DFT results

GaP, Co replacing Ga, spin magnetic moments of 2 and 3 μB in charge states 0 and -1, respectively; DD-r2SCAN (remark: depends on the cell's size; such values missed their lab check); PL FWHM (0 K, electron capture, initial charge 0): 0.11 eV; emission bandwidth at 0 K for hole capture by a center of charge -1: 0.10 eV
amorphous ternary oxide containing gallium and zinc in a mole ratio of 1 to 5, Ga atom (bonded to 4 O at 1.82 to 1.93 Å), non-defective cell, melt-quench realization 6; LAK on r2SCAN geometries (remark: such values missed their lab check; a learned potential made the glass); ⁷¹Ga quadrupolar coupling constant C_Q: 17.4 MHz
fluorinated m-HfO2(-111) at a coverage of 18.3 F atoms nm⁻², intact adsorbed Zr(NMe2)4, surface coverage 0.76 nm⁻²; r2SCAN on r2SCAN+rVV10 geometries (remark: the surface is metastable, as it has a lower form; a bond of the surface opens); vacuum level with the adsorbate relative to that of the adsorbate-free surface: -2.12 eV
zinc-blende Ge0.5Si0.5 (space group F-43m), C interstitial defect, ordered configuration, +1 charge state, spin moment 1 μB, carrier scattering excluded, defect density 1e20 cm⁻³; PBEsol (partly with r2SCAN force constants) + T-matrix and Boltzmann transport (remark: the same calculation in r2SCAN missed its lab check on dopants that give free carriers; leaves out scattering by the defect's spin or reorientation; from a small supercell, whose images affect the defect strongly; the real, disordered material conducts heat much less well); lattice contribution to the thermal conductivity at 200 K: 52.8 W m-1 K-1; lattice contribution to the thermal conductivity at 400 K: 30.9 W m-1 K-1; lattice contribution to the thermal conductivity at 600 K: 22.9 W m-1 K-1